DFT results

Compound	Space group	System	Theory	Remark	Substitution energy [eV]
Mg3Pd3In	R-3m	Fe substituting for Pd, 1 in 12	DFT (r2SCAN)	-	2.38
La6In2CO	Fm-3m, cubic	Zn_In center, 1/8 substitution	DFT (r2SCAN)	doubtful	1.49
Co3NiSi8	P4/mmm, tetragonal	Al_Co center (site 1 of 2), 1/12 substitution	MS-B86bl	doubtful: it includes the strain energy of another functional's geometry	3.09
ScHf3Al8	Cm	Cd substituting for Al (site 2 of 4), 1 in 24	hybrid DFT (HSE06)	-	0.89
NaYSSe	R3m, rhombohedral	I_Se center, 1/7 substitution	DFT-PBEsol	-	1.12
MgHf2Zr	P4mm	Ca substituting for Mg, 1 in 9	hybrid DFT (HSE06)	-	0.93
Mg14ZrAl	Amm2, orthorhombic	Ag_Mg center (site 5 of 7), 1/28 substitution	SOGGA	-	-0.33
Cr	Pm-3n, cubic	Nb_Cr center (14-fold site), 1/32 substitution	r2SCAN+SOC	doubtful: it includes the strain energy of another functional's geometry	0.78
Ta2CrC3	P-3m1, trigonal	Cu_Cr center, 1/8 substitution	SevenNet-0 (machine-learned potential)	-	2.46
V5Au	Cmmm, orthorhombic	Pd_Au center, 1/4 substitution	hybrid DFT (HSE06)	-	-0.44
RuAl2	I4/mmm, tetragonal	Re_Al center, 1/18 substitution	DFT-PBEsol	-	2.13
GaAlO3	Cm, monoclinic	Hg_Ga center (site 2 of 3), 1/9 substitution	rev-vdW-DF2	doubtful: it includes the strain energy of another functional's geometry	5.25
Cs2MoBr6	Fm-3m	Al substituting for Mo, 1 in 4	PET-OMat-S (machine-learned potential)	-	-1.67
TaV2Ge6	C222, orthorhombic	Hf_V center, 1/8 substitution	PET-MAD-S 1.6 (machine-learned potential)	-	-0.81
Sr3Mn2FeO9	P3m1, trigonal	Sc_Sr center (site 2 of 3), 1/9 substitution	r2SCAN-L	doubtful: it includes the strain energy of another functional's geometry	-0.94
Zr4S5SeTe2	Pm	N substituting for S (site 5 of 5), 1 in 15	DFT (r2SCAN)	doubtful: it includes the strain energy of another functional's geometry	0.96
HfTi3VN5	R3m, rhombohedral	Fe_V center, 1/4 substitution	DFT (r2SCAN)	doubtful: two programs disagree under PBEsol	1.40
SrPdIn4	P2_1/m, monoclinic	Au_Pd center, 1/4 substitution	DFT-PBEsol	doubtful	0.38
ScIn2AlN4	Amm2	Ti substituting for Sc, 1 in 4	hybrid DFT (HSE06)	doubtful: it includes the strain energy of another functional's geometry	0.92
BiSbAs2	R3m, rhombohedral	Mg_Sb center, 1/7 substitution	PET-OMAD-S (machine-learned potential)	doubtful: it includes the strain energy of another functional's geometry	-0.55
Ba2SrNBi	P2/m, monoclinic	Ge_Bi center, 1/6 substitution	DFT-PBEsol	doubtful	1.72
KLiCu2Br4	I222	Na substituting for Li, 1 in 4	r2SCAN+D3(BJ)-ATM	-	0.13
V2MoB6	P6/mmm	Mn substituting for V, 1 in 6	BLYP	doubtful: it includes the strain energy of another functional's geometry	1.35
SrAuP	P6_3/mmc, hexagonal	Cd_Au center, 1/8 substitution	DFT-PBEsol	-	1.23